Task: estimate the r2SCAN+rVV10 result for a freestanding (101)-oriented tetragonal HfO2 (P42/nmc) thin film with a thickness of 6 cation layers (indexed on a 3.6 × 3.6 × 5.2 Å cell, 1×2 cell, bare, doped with 2 La for Hf and 1 O vacancy per 89 Å² cell, dopants in the second cation layer) (remark: this method missed its lab check; the doped film is only metastable; the doped film is only metastable with the dopants in the middle).
Answer: segregation energy from the film's middle (negative if favorable) -0.643 eV per La

Q: What does LDA on r2SCAN+rVV10 geometries give for an M-phase (P21/c) ZrO2 (-111) film with 6 layers of metal ions and vacuum on both sides (bare, doped with 1 La for Zr and 1 interstitial H per 44 Å² cell, dopants in the second cation layer) (remark: the same calculation in r2SCAN+rVV10 missed its lab check)?
A: The segregation energy from the film's middle (negative if favorable) is -0.071 eV per La.

Task: estimate the r2SCAN on r2SCAN+rVV10 geometries result for a free-standing (101) film of 6 cation layers cut from tetragonal (P42/nmc) Hf0.5Zr0.5O2 (indexed on a 3.6 × 3.6 × 5.2 Å cell, Hf and Zr in alternate planes, bare, doped with 1 La for Hf and 1 interstitial H per 45 Å² cell, dopants in the second cation layer) (remark: the same calculation in r2SCAN+rVV10 missed its lab check; the doped film is only metastable; the doped film is only metastable with the dopants in the middle).
Answer: segregation energy from the film's middle (negative if favorable) -0.340 eV per La